Calculated properties

Formula & Space group & System & Theory & Remark & Result \\
\hline
PtAl2 & Fm-3m & fluorite-type structure, under a constant hydrostatic tension of 2 GPa, in tension along [111], other stresses relaxed, stress and strain counted from the hydrostatic state & r²SCAN & past the first instability in r2SCAN & strain perpendicular to both the pulling direction and [11̄0] at 17.5% axial extension -5.8 %; strain perpendicular to both the pulling direction and [11̄0] at 20% axial extension -6.5 %; strain perpendicular to both the pulling direction and [11̄0] at 22.5% axial extension -7.2 %; strain perpendicular to both the pulling direction and [11̄0] at 25% axial extension -7.6 %; strain perpendicular to both the pulling direction and [11̄0] at 27.5% axial extension -8.0 %; strain perpendicular to both the pulling direction and [11̄0] at 30% axial extension -8.2 % \\
copper & Fm3̄m, no. 225 & ordered alloy with Si substituting for 1 of 16 Cu atoms, neutral Cu₁₅Si cell with Im-3m symmetry, [110] tension, lateral contraction and shears free to relax & r²SCAN & - & strain perpendicular to both the pulling direction and [001] at 1% axial extension 0.1 %; strain perpendicular to both the pulling direction and [001] at 2.5% axial extension 0.4 %; strain perpendicular to both the pulling direction and [001] at 5% axial extension 1.0 %; strain perpendicular to both the pulling direction and [001] at 6.2% axial extension 1.3 %; strain perpendicular to both the pulling direction and [001] at 6.9% axial extension 1.5 %; strain perpendicular to both the pulling direction and [001] at 7.5% axial extension 1.8 % \\